YScN2(110) [P4/mmm], 21.3 Å thick film; HSE06; calculated band gap 1.0 eV
GeBi2Te4, lead at the bismuth position (Pb_Bi) in a sheet, in-plane biaxial strain ε = +1%, substitution fraction 1/8; HSE06; calculated widest gap near the Fermi level 1.047 eV; calculated gap between filled and empty levels 0.000 eV
rhombohedral CsGeCl3 [R3m], (11-20) surface, 7.7 Å film; PBE; electron affinity 2.7 eV
ordered Zn0.5Hg0.5Te(11-20) [R3m], 11.3 Å thick film; SevenNet-l3i5 (machine-learned potential); surface energy 0.1 J/m2
TiNiGe2 [Pmn21]; r2SCAN; density of states within about 0.2 eV of the Fermi level 0.439 states/eV per atom
MgZn3Cd2O6 [Cm]; PBE; volume 14 Å³/atom
RbKNiF6 [F-43m]; PBE (remark: doubtful: it includes the strain energy of another functional's geometry); energy of mixing from K2NiF6 and Rb2NiF6 in the Fm-3m structure 3.889 meV/atom
ordered SrHf0.5Ti0.5O3(100) [I4/m], 11.2 Å thick film; RPBE (remark: doubtful: it includes the strain energy of another functional's geometry); surface energy 0.8 J/m2
ordered HfGe0.5Si0.5O4 [I-4]; PBE0@PBE; calculated widest gap near the Fermi level 7.287 eV; calculated gap between filled and empty levels 7.287 eV
ZnGeN2 [R-3m], magnesium at the zinc position (Mg_Zn), substitution level 1/7; mBJ; calculated widest gap near the Fermi level 2.416 eV; calculated gap between filled and empty levels 2.416 eV; vs experiment: undoped ZnGeN2 (Pna21): band gap 3.4 eV (photoluminescence)
ordered Sn0.5Si0.5SSe, 2D form; PBE (remark: doubtful); electron affinity 5.5 eV
HfGe3Se6S2, sheet; LDA; calculated band gap 0.0 eV